When v_In^× (site 2 of 2) in In3AlP4 (I-42m) (32-atom host supercell, chemical potentials taken from the elemental phases) is calculated with DFT (PBEsol), the formation energy E_f is 4.21 eV. When v_As^× in CaMn2NAs (Cmcm) (30-atom host supercell, chemical potentials taken from the elemental phases) is calculated with DFT (PBEsol) (remark: doubtful), the formation energy E_f is 3.63 eV. We ran r²SCAN-L on Mo_Ti^× in TiMoCN (P63mc) (32-atom host supercell, chemical potentials taken from the elemental phases) (remark: doubtful: it includes the strain energy of another functional's geometry) and found that its formation energy E_f is 0.96 eV. When Ga_Sb^× (next to 4 Ga) in InGa3Sb4 (Pmm2) (32-atom host supercell, chemical potentials taken from the elemental phases) is calculated with DFT (r2SCAN), the formation energy E_f is 1.39 eV. We ran MACE-MPA-0 (machine-learned potential) on Al_Pd^× in Ti2Pd2Au2InAl (P-4m2) (32-atom host supercell, chemical potentials taken from the elemental phases) and found that its formation energy E_f is 1.26 eV. When Ni_i^× in Y2Ni4ZnAs3 (P-4m2) (30-atom host supercell, chemical potentials taken from the elemental phases) is calculated with DFT (LDA) (remark: doubtful: it includes the strain energy of another functional's geometry), the formation energy E_f is 1.40 eV. We ran DFT (r2SCAN) on Rh_i^× in Ba8RhPtAg2 (P2/m) (24-atom host supercell, chemical potentials taken from the elemental phases) and found that its formation energy E_f is 0.24 eV. We ran rVV10 on a neutral In vacancy (site 2 of 2) in CaIn2PbBr6 (R3) (30-atom cell, from the pure elements) (remark: doubtful: it includes the strain energy of another functional's geometry) and found that its formation energy E_f is 1.75 eV.